DFT results

r2SCAN run on CsMg3ZnP3 (space group Pmm2) finished: conduction-band effective mass = 0.38 m0